DFT results

Li2Ag3OsO6 (C2/m, no. 12) by r²SCAN -> magnetic moment per atom 0.00 Bohr magnetons per atom
CsGd(SeO4)2 (P-3, no. 147) by r²SCAN -> magnetic moment per atom 0.58 Bohr magnetons per atom
La2Ni3Al5 (Ibam, no. 72) by r²SCAN -> magnetic moment per atom 0.02 Bohr magnetons per atom
Na3LaNp2Te6 (C2/m) by r²SCAN+rVV10 -> magnetic moment per atom 0.67 Bohr magnetons per atom
La4CoGa2 (P21/m, no. 11) by r²SCAN -> magnetic moment per atom 0.07 Bohr magnetons per atom
V3O2F6 (P-1) by r²SCAN+U -> magnetic moment per atom 0.45 Bohr magnetons per atom
Sc6GaTe2 (P-62m, no. 189) by r²SCAN -> magnetic moment per atom 0.00 Bohr magnetons per atom
GaCrSe3 (P21/m) by r²SCAN+rVV10 -> magnetic moment per atom 0.00 Bohr magnetons per atom
Na2FeSn(PO4)3 (C2, no. 5) by r²SCAN+U -> magnetic moment per atom 0.00 Bohr magnetons per atom
C4H7CuNO5 (P21/c, no. 14) by r²SCAN+rVV10 -> magnetic moment per atom 0.06 Bohr magnetons per atom
Ag6TcF12 (R-3) by r²SCAN -> magnetic moment per atom 0.05 Bohr magnetons per atom
C4H2N2NiO5S (P21, no. 4) by r²SCAN+rVV10 -> magnetic moment per atom 0.00 Bohr magnetons per atom
Zr3CoAl3Si2 (P-62m, no. 189) by r²SCAN -> magnetic moment per atom 0.16 Bohr magnetons per atom
Ba6PS4 (Cmcm) by r²SCAN+rVV10 -> magnetic moment per atom 0.08 Bohr magnetons per atom
V5Ru3 (Cmmm, no. 65) by r²SCAN -> magnetic moment per atom 0.05 Bohr magnetons per atom
HfFe6Al6 (Immm, no. 71) by r²SCAN -> magnetic moment per atom 0.91 Bohr magnetons per atom